First-principles data

Within r2SCAN+SOC, ordered Sr0.5Ca1.5Zn [P4mm] is found to have a density of states within about 0.2 eV of the Fermi level of 0.778 states/eV per atom.
Within GGA-PBEsol, ZrCo2P2 [P-3m1] (at 4.5 GPa) is found to have a density of states within about 0.2 eV of the Fermi level of 0.808 states/eV per atom.
Within mBEEF, Cr2Mn [Cmcm] (+1.6% biaxial strain in the (010) plane) is found to have a density of states within about 0.2 eV of the Fermi level of 1.073 states/eV per atom.
epsilon-Cu3Sn [Pmmn] (+1.6% biaxial strain in the (001) plane, other dimensions held) was studied in r²SCAN, where its density of states within about 0.2 eV of the Fermi level equals 0.260 states/eV per atom, its energy relative to the unstrained cell equals 6.056 meV/atom and its mean in-plane stress, positive in tension equals 4.167 GPa.
Within r²SCAN, Ti2Pt2NiCuAl2 [P-4m2] (at 5 GPa) is found to have a density of states within about 0.2 eV of the Fermi level of 0.584 states/eV per atom.
InGa2S2 [R3m] was studied in SG4, where its density of states within about 0.2 eV of the Fermi level equals 0.266 states/eV per atom.
ordered Ge0.5Si1.5C3 [Cm] (at 15 GPa) was studied in GFN1-xTB (tight binding) (remark: doubtful: it relaxed to a cell whose proportions differ from the given one's by over 8%), where its density of states within about 0.2 eV of the Fermi level equals 0.329 states/eV per atom.
TiPtSTe3 [Pm] was studied in HSE06+D3(BJ), where its density of states within about 0.2 eV of the Fermi level equals 0.094 states/eV per atom, its shear modulus (Hill average) equals 28.71 GPa, its Young's modulus (Hill average) equals 71.65 GPa and its Poisson's ratio (Hill average) equals 0.248.
Within optB88-vdW, Cu4SiP [R-3m] is found to have a density of states within about 0.2 eV of the Fermi level of 0.394 states/eV per atom.
Within HISS, TaNi6Ga [P-6m2] is found to have a density of states within about 0.2 eV of the Fermi level of 0.287 states/eV per atom.
CaYNi2 [P4/mmm] (on the lattice of CaYPt2) was studied in BLYP, where its density of states within about 0.2 eV of the Fermi level equals 0.611 states/eV per atom and its mean Fermi velocity equals 4.321 10⁵ m/s.
Within GGA-PBEsol, Ti3Ni2Zn3 [P-62m] is found to have a density of states within about 0.2 eV of the Fermi level of 0.832 states/eV per atom, a shear modulus (Hill average) of 56.61 GPa, a Young's modulus (Hill average) of 149.5 GPa, an elastic constant C11 of 219.1 GPa, an elastic constant C12 of 102.0 GPa and an elastic constant C13 of 107.0 GPa.
Within AM05+SOC, NbTaS3Te [P3m1] (on the lattice of NbVS3Te) is found to have a density of states within about 0.2 eV of the Fermi level of 0.928 states/eV per atom.
Ni2Al [I4/mcm] (at 8 GPa) was studied in GGA-PBEsol, where its density of states within about 0.2 eV of the Fermi level equals 0.593 states/eV per atom.
Within HISS+SOC, TaWSe3S [Pm] (+1.5% biaxial strain in the (001) plane, other dimensions held) is found to have a density of states within about 0.2 eV of the Fermi level of 0.320 states/eV per atom.
Within r²SCAN, Y2Cu2GeSn [P-6m2] is found to have a density of states within about 0.2 eV of the Fermi level of 0.320 states/eV per atom, a shear modulus (Hill average) of 52.39 GPa, a Young's modulus (Hill average) of 130.9 GPa, an elastic constant C11 of 186.5 GPa, an elastic constant C12 of 64.25 GPa and an elastic constant C13 of 56.39 GPa.
Within SCAN+rVV10, ZrNiSi4 [R-3m] (on the lattice of TiNiSi4) is found to have a density of states within about 0.2 eV of the Fermi level of 0.229 states/eV per atom.
Sc2Co3Ga [R-3m] (at 5 GPa) was studied in HSE03, where its density of states within about 0.2 eV of the Fermi level equals 0.539 states/eV per atom.
RaAg2Cl6 [Immm] was studied in vdW-DF-cx, where its density of states within about 0.2 eV of the Fermi level equals 0.435 states/eV per atom.
Within r²SCAN, WAlB4 [P6/mmm] is found to have a density of states within about 0.2 eV of the Fermi level of 0.329 states/eV per atom.
Within GGA-PBEsol, Sc2ZrAl6 [P6/mmm] is found to have a density of states within about 0.2 eV of the Fermi level of 0.343 states/eV per atom, a shear modulus (Hill average) of 72.28 GPa, a Young's modulus (Hill average) of 173.8 GPa, an elastic constant C11 of 198.8 GPa, an elastic constant C12 of 58.46 GPa and an elastic constant C13 of 54.77 GPa.
CaMgNi4 [F-43m] was studied in OFR2, where its density of states within about 0.2 eV of the Fermi level equals 1.057 states/eV per atom.
Within optB88-vdW, NbRu3RhAl3 [Amm2] is found to have a density of states within about 0.2 eV of the Fermi level of 0.312 states/eV per atom.
Within GGA-PBEsol, TaRu5 [P-62m] is found to have a density of states within about 0.2 eV of the Fermi level of 1.033 states/eV per atom, a Drude plasma energy (mean over directions) of 5.091 eV, a Drude plasma energy (in the basal plane) of 4.838 eV, a Drude plasma energy (along c) of 5.564 eV, a resistivity times mean free path, ρλ (mean over directions) of 7.336 10⁻¹⁶ Ω m² and a resistivity times mean free path, ρλ (in the basal plane) of 8.074 10⁻¹⁶ Ω m².
Ni2PdSn [Cmcm] (on the lattice of Ni2AuSn) was studied in r²SCAN, where its density of states within about 0.2 eV of the Fermi level equals 0.639 states/eV per atom.
Within HSE, Ca2Co3Au [R-3m] (-1% biaxial strain in the (10-10) plane) is found to have a density of states within about 0.2 eV of the Fermi level of 0.202 states/eV per atom, a spin polarisation near the Fermi level of 16.98 %, a largest spin moment on one atom of 1.886 μB, an energy relative to the unstrained cell of 1.473 meV/atom and a mean in-plane stress, positive in tension of -1.344 GPa.
Within GGA-PBEsol, ZrNb2C2 [R-3m] is found to have a density of states within about 0.2 eV of the Fermi level of 0.292 states/eV per atom, a shear modulus (Hill average) of 129.2 GPa, a Young's modulus (Hill average) of 326.8 GPa, an elastic constant C11 of 429.7 GPa, an elastic constant C12 of 120.7 GPa and an elastic constant C13 of 135.6 GPa.
MgSn [Pm-3m] (on the lattice of InSn) was studied in HSE, where its density of states within about 0.2 eV of the Fermi level equals 0.441 states/eV per atom.
GaAlNAs [P-4m2] was studied in HSE, where its density of states within about 0.2 eV of the Fermi level equals 0.067 states/eV per atom, its shear modulus (Hill average) equals 62.87 GPa, its Young's modulus (Hill average) equals 159.6 GPa, its elastic constant C11 equals 205.2 GPa, its elastic constant C12 equals 59.44 GPa and its elastic constant C13 equals 87.55 GPa.
AgCuGa4 [P4/mmm] was studied in LDA, where its density of states within about 0.2 eV of the Fermi level equals 0.285 states/eV per atom.
Within HSE, AgCu5 [P-62m] is found to have a density of states within about 0.2 eV of the Fermi level of 0.258 states/eV per atom.
Within r2SCAN-L, Mo2Co3Cu [P-6m2] is found to have a density of states within about 0.2 eV of the Fermi level of 0.960 states/eV per atom, a spin polarisation near the Fermi level of -17.94 % and a largest spin moment on one atom of 1.306 μB.